{"compound": "Ta2WMo8", "space_group": "C2/m", "method": "r²SCAN", "resistivity–mean free path product along the worst axis [×10⁻¹⁶ Ω m²]": 10.4}
{"compound": "YNi4Cu8", "space_group": "I4/mmm", "method": "r²SCAN", "interband imaginary permittivity ε″ at 0.5 eV": 115, "interband imaginary permittivity ε″ at 0.75 eV": 60, "interband imaginary permittivity ε″ at 1 eV": 32, "interband imaginary permittivity ε″ at 1.25 eV": 26, "interband imaginary permittivity ε″ at 1.5 eV": 23, "interband imaginary permittivity ε″ at 2 eV": 19}